First-principles data

* HfZr2Fe (C2/m): r2SCAN DOS(EF) (with SOC) 0.90 per eV per atom, cohesion energy calculated with SO coupling 5.45 eV per atom